With r2SCAN+rVV10, we obtain for a gain peak (mostly the umbrella of CH3 bonded to C) in the infrared difference spectrum (after less before, reacting groups only, field normal to the surface, 20 cm-1 line width) of the step O-H* + Si(nPr)Cl3 → O-Si(nPr)Cl2* + HCl on α-cristobalite SiO2(101) with 4.9 single silanols per nm² (1.6 nm² cell) (remark: not checked against measurements; the product may have lower forms) an increase in infrared intensity per cell (equivalent single line of the same height) of 1.6 km/mol.